- ScSn (I41/amd): DFT-r2SCAN mean Bader charge (Sc) 1.39 e, mean Bader charge (Sn) -1.39 e
- TaRhS4 (Pmn21): r²SCAN+rVV10 mean Bader charge (Rh) 0.49 e, mean Bader charge (Ta) 2.12 e, mean Bader charge (S) -0.65 e
- La3RhAu2 (C2/m): DFT-r2SCAN mean Bader charge (La) 1.47 e, mean Bader charge (Rh) -1.71 e, mean Bader charge (Au) -1.35 e
- Na2Pb(BO3)2 (R-3): DFT-r2SCAN mean Bader charge (Na) 0.88 e, mean Bader charge (Pb) 2.24 e, mean Bader charge (B) 2.41 e, mean Bader charge (O) -1.47 e
- RhAu5Zn6 (Immm): DFT-r2SCAN mean Bader charge (Rh) -0.53 e, mean Bader charge (Au) -0.61 e, mean Bader charge (Zn) 0.60 e
- Ta2CoIrSn2 (Pm): DFT-r2SCAN mean Bader charge (Ta) 1.34 e, mean Bader charge (Co) -1.08 e, mean Bader charge (Ir) -1.89 e, mean Bader charge (Sn) 0.15 e
- KCuCoCl5 (C2/c): r²SCAN+U+rVV10 mean Bader charge (K) 0.87 e, mean Bader charge (Cu) 1.03 e, mean Bader charge (Co) 1.23 e, mean Bader charge (Cl) -0.63 e
- Sc6OsTe2 (P-62m): DFT-r2SCAN mean Bader charge (Sc) 1.29 e, mean Bader charge (Os) -3.96 e, mean Bader charge (Te) -1.89 e